Simulation summary

Within ωB97M-V//ωB97X-D3(BJ), the gas-phase ligand exchange Pt(MeCp)(CH3)3 + BH3 → PtH(MeCp)(CH3)2 + BH2CH3 (remark: not checked against measurements) is found to have a ΔH of reaction at 298 K of -71.5 kJ/mol, a Δ_rG(100 °C, 1 bar) of -80.4 kJ/mol, a Δ_rG(200 °C, 1 bar) of -83.1 kJ/mol, a Δ_rG(300 °C, 1 bar) of -85.8 kJ/mol and a Δ_rG(400 °C, 1 bar) of -88.6 kJ/mol.
cubic B1 N1 (F-43m) (under [111] uniaxial tensile stress) was studied in r²SCAN, where its dilatation at 10% applied strain in tension equals 8.5 %, its dilatation at 10.6% applied strain in tension equals 9.1 %, its dilatation at 11.2% applied strain in tension equals 9.5 % and its dilatation at 12.5% applied strain in tension equals 10.3 %.
One H2 molecule in vitreous TiO2 (at one supercell's bottleneck, ringed by 5 Ti and 5 O atoms and centred 1.83 Å from the nearest atom of the empty host, with a closest H–O contact of 1.97 Å) was studied in PBE0-D3(BJ) on r2SCAN+rVV10 geometries (remark: not checked against measurements; a learned potential made the glass; for the intact gas, which may also react with the glass), where its permeation barrier (highest point on the lowest-barrier path through the glass, relative to the free gas) equals 1.52 eV and its energy barrier for diffusion along the easiest path through the glass (highest point minus lowest-energy site) equals 1.38 eV.
Within HSE06-D3(BJ)//r2SCAN+rVV10 with a CCSD(T) cluster correction, the reaction N-H* + SiH3(NiPr2) → N-SiH3* + HNiPr2 (first ligand exchange) on (101) face of α-cristobalite (SiO2) bearing 4.9 NH2 per square nanometre (1.63 nm² surface cell) (remark: not checked against measurements; the surface is metastable, as it has a lower form) is found to have an energy change on reactant adsorption (adsorbed minus separated) of -0.69 eV, an E_rxn (non-interacting reactants to non-interacting products) of -0.42 eV, a reaction energy ΔE from non-interacting reactants to adsorbed products, desorption not included of -0.66 eV and a desorption energy of the gas-phase product of 0.24 eV.
La on Cd's site in wurtzite CdSe (P63mc) (with the pure elements as reservoirs) was studied in r2SCAN+rVV10 with HSE06 band edges (remark: not checked against measurements), where its formation energy for E_F in the middle of the band gap equals -3.06 eV and its most stable charge state with the Fermi level at midgap equals 1 e.
Within one-shot HSE06 on r2SCAN+rVV10 orbitals and geometries, a substrate-free ZrO2 film with a thickness of 5 cation layers, cut parallel to the (111) plane of the polar Pca21 crystal (ε_biaxial = -3%, 1 OH⁻(ads) on P+ and 1 H⁺(ads) on P− per cell of area 43 Å², polar axis ∥ [001]) (remark: not checked against measurements; sensitive to the arrangement of H; the k-mesh can miss a band edge) is found to have an ionisation potential at the positive polar surface of 7.24 eV, an IP (P⁻ surface) of 7.32 eV, an electron affinity of the positive polar surface of 1.75 eV, an electron affinity (negative polarization face) of 1.83 eV and a theoretical bandgap (counting any surface states) of 5.49 eV.
the reaction Me-amd* → CH3NC(CH2)NCH3* + H* on Si-terminated CoSi2(111) (Me-amd: N,N'-dimethylacetamidinate) was studied in harmonic transition-state theory on r2SCAN+rVV10//rev-vdW-DF2 (remark: the same calculation in rev-vdW-DF2 missed its lab check on barriers), where its base-10 logarithm of the forward reaction rate constant in s⁻¹ at 200 °C equals 4.9, its base-10 logarithm of the forward reaction rate constant in s⁻¹ at 300 °C equals 6.2, its base-10 logarithm of the forward reaction rate constant in s⁻¹ at 400 °C equals 7.1 and its base-10 logarithm of the per-site reverse rate constant in s⁻¹ at 300 °C and unit coverages equals 7.3.
An O atom (bonded to 2 Ga and 1 Zn at 1.86 to 1.96 Å) in amorphous oxide with a metal composition of In:Ga:Zn = 1:4:1 (no defects, quench #1) was studied in r²SCAN (remark: such values missed their lab check; a learned potential made the glass), where its ¹⁷O QCC (C_Q) equals 6.18 MHz and its quadrupole asymmetry parameter η equals 0.42.
the reaction Si(CH3)(N(CH3)2)* → SiN(CH3)2* + CH3* on Mo(110) was studied in harmonic transition-state theory on RPBE//rev-vdW-DF2, where its base-10 logarithm of the forward reaction rate constant in s⁻¹ at 200 °C equals 5.2, its base-10 logarithm of the forward reaction rate constant in s⁻¹ at 300 °C equals 6.6, its base-10 logarithm of the forward reaction rate constant in s⁻¹ at 400 °C equals 7.7 and its base-10 logarithm of the per-site reverse rate constant in s⁻¹ at 300 °C and unit coverages equals 1.7.
A metal with a share of the trapped electrons at an O vacancy (charge 0) in amorphous oxide with a metal composition of In:Ga:Zn = 3:1:2 was studied in r2SCAN ΔSCF (remark: not checked against measurements; a learned potential made the glass; some sites may ionize in a larger cell; some sites include a lasting rearrangement of the glass), where its site-averaged In 3d CLS in 5-fold oxygen coordination (7 sites, site BE minus mean In BE in the defect-free film) equals -0.36 eV.
The Cu-Li pair (Cu_Zn–Li_i) in O1 Zn1 (energetically preferred configuration in each charge state) was studied in r²SCAN (remark: not checked against measurements), where its lowest of the three principal elastic dipole components, charge +1, Fermi level pinned to the VBM (positive = lattice dilation) equals 3.6 eV, its intermediate principal value of the force dipole tensor (elastic dipole, positive for dilation of the crystal) in the +1 charge state, E_F at the valence band top equals 5.2 eV and its maximum eigenvalue of the elastic dipole tensor P_ij for q = +1 and E_F = E_VBM (positive = expansive) equals 7.1 eV.
Within LAK on r2SCAN geometries, an O atom (bonded to 3 In and 1 Ga; 3.04 Å from the defect) (the higher in coupling of 2 such) at an O vacancy holding one H (charge +1; as H on metal; the missing O was bonded to 2 Ga and 1 Zn; nearest metals Ga at 1.8 Å, Ga at 2.1 Å, Zn at 2.7 Å, In at 3.6 Å and In at 3.9 Å) in low-density non-crystalline InGaZnO4 (mass density 5.24 g/cm³) (remark: such values missed their lab check; a learned potential made the glass) is found to have a ¹⁷O QCC (C_Q) of 2.42 MHz.